DFT results

When YSc₂N₃ [P2₁/m, no. 11] is calculated with HSE06, the computed energy band gap is 0.95 eV.